Pd5Cu2Sb (I4/mmm, tetragonal) by r²SCAN → bulk modulus 168 GPa
TaFe2B2 (I4/mmm, tetragonal) by r²SCAN → mean interband ε2 from 800 to 2500 nm 35
CsLiSnS2 (C2/m, monoclinic) by r2SCAN+rVV10 → band centre from the valence band top (filled shells, S 3p) -2.16 eV
SrPt3As (P4mm, tetragonal) by r²SCAN → resistivity times mean free path along worst axis 15.2 ×10⁻¹⁶ Ω m²
Sr2MgZn3Sn4 (P-4m2, tetragonal) by r²SCAN → field gradient Vzz (Sr) 2.07 ×10²¹ V/m², field gradient's asymmetry (Sr) 0.39, quadrupole coupling size (Sr) 15.3 MHz, highest NQR line (Sr) 2.52 MHz, field gradient Vzz (Mg) -0.86 ×10²¹ V/m², field gradient's asymmetry (Mg) 0.00
NiIr (C2/m, monoclinic) by r²SCAN → net magnetic moment 0.0 μB/atom
TbAgSn (P63mc, hexagonal) by r²SCAN → colour CIELAB (L*) 79, colour CIELAB (a*) 0.00, colour CIELAB (b*) 8, colour CIELAB (C*) 8
Ti2Ir2Sn (P4/mbm, tetragonal) by r²SCAN → absorption of a small sphere in water (400 to 700 nm) 8.6 μm²/μm³, absorption of a small sphere in water (700 to 1350 nm) 3.2 μm²/μm³
SrCa2Zn4 (Immm, orthorhombic) by r²SCAN → absorption of a small sphere in water (400 to 700 nm) 40 μm²/μm³, absorption of a small sphere in water (700 to 1350 nm) 5.1 μm²/μm³
MnFe2Co (I4/mmm, tetragonal) by r²SCAN → colour CIELAB (L*) 81, colour CIELAB (a*) 1, colour CIELAB (b*) -3, colour CIELAB (C*) 3
Eu4Ir (I41/amd, tetragonal) by r²SCAN → net magnetic moment 5.9 μB/atom
La4PtCu3 (Pmm2, orthorhombic) by r²SCAN → net magnetic moment 0.0 μB/atom